Task: estimate the r2SCAN result for orthorhombic intermetallic FeNi5 [Amm2, #38].
Answer: plasma frequency ω_p 6.30 eV, Fermi velocity v_F (rms) 3.97 ×10⁵ m/s, figure of merit ρ_0λ 7.01 ×10⁻¹⁶ Ω m², min. plasma freq. 5.86 eV, largest principal plasma frequency 7.05 eV and ρλ product along the best axis 5.01 ×10⁻¹⁶ Ω m²

Task: estimate the r²SCAN+rVV10 result for trigonal MnTaTe4 (manganese tantalum telluride) [P-3m1, #164].
Answer: plasma frequency ω_p 3.01 eV, Fermi velocity v_F (rms) 4.56 ×10⁵ m/s, figure of merit ρ_0λ 26.8 ×10⁻¹⁶ Ω m², min. plasma freq. 1.13 eV, largest principal plasma frequency 3.61 eV and ρλ product along the best axis 19.3 ×10⁻¹⁶ Ω m²

Q: What does r2SCAN give for monoclinic intermetallic FeCuZn3 [P2_1/m, #11]?
A: The plasma frequency ω_p is 3.91 eV, the Fermi velocity v_F (rms) is 4.72 ×10⁵ m/s, the figure of merit ρ_0λ is 16.5 ×10⁻¹⁶ Ω m², the min. plasma freq. is 2.80 eV, the largest principal plasma frequency is 5.31 eV and the ρλ product along the best axis is 9.62 ×10⁻¹⁶ Ω m².

Task: estimate the r2SCAN result for rhombohedral intermetallic ScHf2Zr [R3m, #160].
Answer: plasma frequency ω_p 3.61 eV, Fermi velocity v_F (rms) 2.93 ×10⁵ m/s, figure of merit ρ_0λ 11.9 ×10⁻¹⁶ Ω m², min. plasma freq. 2.94 eV, largest principal plasma frequency 3.91 eV and ρλ product along the best axis 10.3 ×10⁻¹⁶ Ω m²

Q: What does r2SCAN give for Sr2RhIr3Sb4 [P-4m2]?
A: The plasma frequency ω_p is 3.64 eV, the Fermi velocity v_F (rms) is 5.15 ×10⁵ m/s, the figure of merit ρ_0λ is 20.4 ×10⁻¹⁶ Ω m², the min. plasma freq. is 1.49 eV, the largest principal plasma frequency is 4.33 eV and the ρλ product along the best axis is 14.4 ×10⁻¹⁶ Ω m².

Task: estimate the r2SCAN result for monoclinic intermetallic Ga3Al8 [C2/m, #12].
Answer: plasma frequency ω_p 10.80 eV, Fermi velocity v_F (rms) 14.1 ×10⁵ m/s, figure of merit ρ_0λ 6.25 ×10⁻¹⁶ Ω m², min. plasma freq. 10.50 eV, largest principal plasma frequency 11.06 eV and ρλ product along the best axis 6.01 ×10⁻¹⁶ Ω m²

Q: What does r2SCAN give for Cu2NiPSe4 [P1]?
A: The plasma frequency ω_p is 0.69 eV, the Fermi velocity v_F (rms) is 1.89 ×10⁵ m/s, the figure of merit ρ_0λ is 223 ×10⁻¹⁶ Ω m², the min. plasma freq. is 0.44 eV, the largest principal plasma frequency is 0.89 eV and the ρλ product along the best axis is 142 ×10⁻¹⁶ Ω m².

Q: What does r²SCAN+rVV10 give for tetragonal Sr4Bi2N (strontium bismuth nitride) [I4/mmm, #139]?
A: The plasma frequency ω_p is 2.11 eV, the Fermi velocity v_F (rms) is 3.36 ×10⁵ m/s, the figure of merit ρ_0λ is 38.4 ×10⁻¹⁶ Ω m², the min. plasma freq. is 1.69 eV, the largest principal plasma frequency is 2.29 eV and the ρλ product along the best axis is 32.8 ×10⁻¹⁶ Ω m².

Task: estimate the r²SCAN+rVV10 result for monoclinic SrRhSb (strontium rhodium antimonide) [P2_1/c, #14].
Answer: plasma frequency ω_p 1.99 eV, Fermi velocity v_F (rms) 3.88 ×10⁵ m/s, figure of merit ρ_0λ 51.3 ×10⁻¹⁶ Ω m², min. plasma freq. 1.55 eV, largest principal plasma frequency 2.25 eV and ρλ product along the best axis 41.3 ×10⁻¹⁶ Ω m²

Q: What does r2SCAN give for orthorhombic TaVP (tantalum vanadium phosphide) [Pnma, #62]?
A: The plasma frequency ω_p is 4.31 eV, the Fermi velocity v_F (rms) is 4.21 ×10⁵ m/s, the figure of merit ρ_0λ is 11.7 ×10⁻¹⁶ Ω m², the min. plasma freq. is 3.97 eV, the largest principal plasma frequency is 4.91 eV and the ρλ product along the best axis is 9.22 ×10⁻¹⁶ Ω m².

Task: estimate the r2SCAN result for SrCa8Ir2 [C2/m].
Answer: plasma frequency ω_p 2.36 eV, Fermi velocity v_F (rms) 3.37 ×10⁵ m/s, figure of merit ρ_0λ 32.4 ×10⁻¹⁶ Ω m², min. plasma freq. 2.27 eV, largest principal plasma frequency 2.40 eV and ρλ product along the best axis 30.6 ×10⁻¹⁶ Ω m²

Q: What does r2SCAN give for Mg2CrPd8 [C2/m]?
A: The plasma frequency ω_p is 2.72 eV, the Fermi velocity v_F (rms) is 2.39 ×10⁵ m/s, the figure of merit ρ_0λ is 19.1 ×10⁻¹⁶ Ω m², the min. plasma freq. is 2.52 eV, the largest principal plasma frequency is 2.90 eV and the ρλ product along the best axis is 17.5 ×10⁻¹⁶ Ω m².

Q: What does r2SCAN give for TiMnSi4 [P2]?
A: The plasma frequency ω_p is 1.83 eV, the Fermi velocity v_F (rms) is 2.14 ×10⁵ m/s, the figure of merit ρ_0λ is 33.5 ×10⁻¹⁶ Ω m², the min. plasma freq. is 1.51 eV, the largest principal plasma frequency is 2.29 eV and the ρλ product along the best axis is 21.5 ×10⁻¹⁶ Ω m².

Q: What does r2SCAN give for MnFe6Co [R-3m]?
A: The plasma frequency ω_p is 4.87 eV, the Fermi velocity v_F (rms) is 5.10 ×10⁵ m/s, the figure of merit ρ_0λ is 14.5 ×10⁻¹⁶ Ω m², the min. plasma freq. is 4.71 eV, the largest principal plasma frequency is 5.18 eV and the ρλ product along the best axis is 13.9 ×10⁻¹⁶ Ω m².

Task: estimate the r2SCAN result for cubic Fe2Pt6B (iron platinum boride) [Fm-3m, #225].
Answer: plasma frequency ω_p 2.30 eV, Fermi velocity v_F (rms) 3.25 ×10⁵ m/s and figure of merit ρ_0λ 31.0 ×10⁻¹⁶ Ω m²

Task: estimate the r2SCAN result for BaAu2Ge2 [I4/mmm].
Answer: plasma frequency ω_p 5.27 eV, Fermi velocity v_F (rms) 8.32 ×10⁵ m/s, figure of merit ρ_0λ 15.0 ×10⁻¹⁶ Ω m², min. plasma freq. 5.03 eV, largest principal plasma frequency 5.73 eV and ρλ product along the best axis 13.7 ×10⁻¹⁶ Ω m²

Task: estimate the r2SCAN result for orthorhombic intermetallic Sr2Ag5In4 [Fmmm, #69].
Answer: plasma frequency ω_p 3.60 eV, Fermi velocity v_F (rms) 5.70 ×10⁵ m/s, figure of merit ρ_0λ 24.1 ×10⁻¹⁶ Ω m², min. plasma freq. 3.36 eV, largest principal plasma frequency 3.78 eV and ρλ product along the best axis 22.6 ×10⁻¹⁶ Ω m²

Task: estimate the r2SCAN result for tetragonal LiRh2Si2 (lithium rhodium silicide) [P4/mbm, #127].
Answer: plasma frequency ω_p 4.24 eV, Fermi velocity v_F (rms) 6.53 ×10⁵ m/s, figure of merit ρ_0λ 19.3 ×10⁻¹⁶ Ω m², min. plasma freq. 4.09 eV, largest principal plasma frequency 4.54 eV and ρλ product along the best axis 16.5 ×10⁻¹⁶ Ω m²

Q: What does r2SCAN give for tetragonal Y2FePdC (yttrium iron palladium carbide) [P4/mmm, #123]?
A: The plasma frequency ω_p is 3.42 eV, the Fermi velocity v_F (rms) is 3.69 ×10⁵ m/s, the figure of merit ρ_0λ is 17.0 ×10⁻¹⁶ Ω m², the min. plasma freq. is 3.12 eV, the largest principal plasma frequency is 3.94 eV and the ρλ product along the best axis is 14.8 ×10⁻¹⁶ Ω m².

Q: What does r²SCAN+rVV10 give for YMnB [P4/nmm]?
A: The plasma frequency ω_p is 3.60 eV, the Fermi velocity v_F (rms) is 3.91 ×10⁵ m/s, the figure of merit ρ_0λ is 15.7 ×10⁻¹⁶ Ω m², the min. plasma freq. is 3.31 eV, the largest principal plasma frequency is 3.73 eV and the ρλ product along the best axis is 14.1 ×10⁻¹⁶ Ω m².

Q: What does r²SCAN+rVV10 give for trigonal PdPt3In2Te6 (palladium platinum indium telluride) [P-3m1, #164]?
A: The plasma frequency ω_p is 3.35 eV, the Fermi velocity v_F (rms) is 5.49 ×10⁵ m/s, the figure of merit ρ_0λ is 26.6 ×10⁻¹⁶ Ω m², the min. plasma freq. is 2.61 eV, the largest principal plasma frequency is 3.67 eV and the ρλ product along the best axis is 22.7 ×10⁻¹⁶ Ω m².

Q: What does r2SCAN give for monoclinic NiCuSb4 (nickel copper antimonide) [P2_1/c, #14]?
A: The plasma frequency ω_p is 4.47 eV, the Fermi velocity v_F (rms) is 5.92 ×10⁵ m/s, the figure of merit ρ_0λ is 15.3 ×10⁻¹⁶ Ω m², the min. plasma freq. is 4.42 eV, the largest principal plasma frequency is 4.54 eV and the ρλ product along the best axis is 14.7 ×10⁻¹⁶ Ω m².

Task: estimate the r2SCAN result for orthorhombic intermetallic HfTaNi4 [Imma, #74].
Answer: plasma frequency ω_p 3.93 eV, Fermi velocity v_F (rms) 4.56 ×10⁵ m/s, figure of merit ρ_0λ 15.7 ×10⁻¹⁶ Ω m², min. plasma freq. 2.92 eV, largest principal plasma frequency 4.47 eV and ρλ product along the best axis 12.0 ×10⁻¹⁶ Ω m²

Task: estimate the r2SCAN result for monoclinic intermetallic Ag2Au8In3 [C2/m, #12].
Answer: plasma frequency ω_p 6.75 eV, Fermi velocity v_F (rms) 10.6 ×10⁵ m/s, figure of merit ρ_0λ 11.8 ×10⁻¹⁶ Ω m², min. plasma freq. 6.24 eV, largest principal plasma frequency 7.39 eV and ρλ product along the best axis 10.5 ×10⁻¹⁶ Ω m²